DFT results

crystal, symmetry, theory, result
C₅H₅N₅O₂, "P1̄, #2", r2SCAN+rVV10, average net Bader charge per C atom 0.65 e; average net Bader charge per H atom 0.12 e; average net Bader charge per O atom -0.53 e; average net Bader charge per N atom -0.57 e
YZnSn, "P6₃/mmc, #194", r²SCAN, average net Bader charge per Y atom 1.62 e; average net Bader charge per Zn atom -0.44 e; average net Bader charge per Sn atom -1.18 e
C7H15N3O5, P21, r2SCAN+rVV10, average net Bader charge per C atom 0.84 e; average net Bader charge per H atom 0.29 e; average net Bader charge per O atom -1.27 e; average net Bader charge per N atom -1.27 e
LaHfPd₆, "P4/mmm, #123", r²SCAN, average net Bader charge per La atom 1.45 e; average net Bader charge per Hf atom 1.84 e; average net Bader charge per Pd atom -0.55 e
Fe₂ScCl₈, "Cm, #8", r2SCAN+U+rVV10, average net Bader charge per Fe atom 1.46 e; average net Bader charge per Sc atom 2.00 e; average net Bader charge per Cl atom -0.61 e
PtSnP, "P2₁/c, #14", r²SCAN, average net Bader charge per Pt atom -0.71 e; average net Bader charge per Sn atom 0.89 e; average net Bader charge per P atom -0.18 e
Sr₆Pd₃Pt, "P2₁/m, #11", r²SCAN, average net Bader charge per Sr atom 1.18 e; average net Bader charge per Pd atom -1.73 e; average net Bader charge per Pt atom -1.88 e
YbPdGa, "Pnma, #62", r²SCAN, average net Bader charge per Yb atom 1.39 e; average net Bader charge per Pd atom -1.25 e; average net Bader charge per Ga atom -0.13 e
Rb2MgHF3, Immm, r²SCAN, average net Bader charge per Rb atom 0.87 e; average net Bader charge per Mg atom 1.76 e; average net Bader charge per H atom -0.79 e; average net Bader charge per F atom -0.90 e
Na₂LiNpS₄, "P2/m, #10", r²SCAN, average net Bader charge per Na atom 0.86 e; average net Bader charge per Li atom 0.91 e; average net Bader charge per Np atom 2.04 e; average net Bader charge per S atom -1.17 e
La₃AuIn₂, "P4/mmm, #123", r²SCAN, average net Bader charge per La atom 1.27 e; average net Bader charge per Au atom -1.47 e; average net Bader charge per In atom -1.18 e
ScTiN2, P4/mmm, r²SCAN, average net Bader charge per Sc atom 1.82 e; average net Bader charge per Ti atom 1.86 e; average net Bader charge per N atom -1.84 e
YbPtP, "P6̄m2, #187", r²SCAN, average net Bader charge per Yb atom 1.61 e; average net Bader charge per Pt atom -1.00 e; average net Bader charge per P atom -0.61 e
TbCoGe, Pnma, r²SCAN, average net Bader charge per Tb atom 1.45 e; average net Bader charge per Co atom -0.46 e; average net Bader charge per Ge atom -0.99 e
Cr5Ir6Al, Immm, r²SCAN, average net Bader charge per Cr atom 1.00 e; average net Bader charge per Ir atom -1.20 e; average net Bader charge per Al atom 2.21 e
Ba3Ag2In4, C2/m, r²SCAN, average net Bader charge per Ba atom 1.21 e; average net Bader charge per Ag atom -0.71 e; average net Bader charge per In atom -0.55 e
C10H17Cl5ORuS2, P-1, r2SCAN+rVV10, average net Bader charge per Ru atom 0.91 e; average net Bader charge per H atom 0.07 e; average net Bader charge per C atom 0.10 e; average net Bader charge per O atom -1.22 e; average net Bader charge per S atom 0.02 e; average net Bader charge per Cl atom -0.37 e
C₁₃H₁₇BrO₃, "P2₁, #4", r2SCAN+rVV10, average net Bader charge per C atom 0.09 e; average net Bader charge per H atom 0.14 e; average net Bader charge per O atom -1.18 e; average net Bader charge per Br atom -0.11 e
Ta4WRu3, I4/mmm, r²SCAN, average net Bader charge per Ta atom 1.11 e; average net Bader charge per W atom -0.82 e; average net Bader charge per Ru atom -1.21 e
Pb₅AuCl₁₂, "C2/m, #12", r2SCAN+rVV10, average net Bader charge per Pb atom 1.33 e; average net Bader charge per Au atom 0.73 e; average net Bader charge per Cl atom -0.62 e
TlAg₂InCl₆, "R3, #146", r2SCAN+rVV10, average net Bader charge per Tl atom 0.77 e; average net Bader charge per Ag atom 0.63 e; average net Bader charge per In atom 1.74 e; average net Bader charge per Cl atom -0.63 e
KPt₄B₄, "I4/m, #87", r²SCAN, average net Bader charge per K atom 0.76 e; average net Bader charge per Pt atom -0.66 e; average net Bader charge per B atom 0.47 e
Y₃Au₂, "P4/mbm, #127", r²SCAN, average net Bader charge per Y atom 1.42 e; average net Bader charge per Au atom -2.13 e
CoRuIr, "Imm2, #44", r²SCAN, average net Bader charge per Co atom 0.32 e; average net Bader charge per Ru atom 0.11 e; average net Bader charge per Ir atom -0.43 e